Simulation summary

Calculations on hydrogen in an interstitial position complexed with an arsenic vacancy defect in zinc-blende GaAs (charge +1, spin 1/2, about Cs symmetry, nucleus: As with 4 Ga at 2.44 to 2.46 Å, 2.46 Å from the atom with the most spin) with HSE06 (remark: this charge is never the stable one; the isotropic part lacks core polarization; in a test radical the isotropic part was over 25% off the all-electron value) yield an arsenic-75 hyperfine tensor eigenvalue with the smallest absolute value of 95.0 MHz, a ⁷⁵As principal hyperfine coupling constant of intermediate magnitude of 99.9 MHz and an arsenic-75 hyperfine tensor eigenvalue with the largest absolute value of 165 MHz.
With HSE06, we obtain for substitutional arsenic on the silicon site in α-quartz SiO₂ (charge 0, spin 1/2, about C2 symmetry, nucleus: As with 4 O at 1.74 to 1.82 Å, part of the defect and with the most spin) (remark: this charge is never the stable one; the isotropic part lacks core polarization; in a test radical the isotropic part was over 25% off the all-electron value) an arsenic-75 hyperfine tensor eigenvalue with the smallest absolute value of 3978 MHz, a ⁷⁵As principal hyperfine coupling constant of intermediate magnitude of 4024 MHz and an arsenic-75 hyperfine tensor eigenvalue with the largest absolute value of 4261 MHz.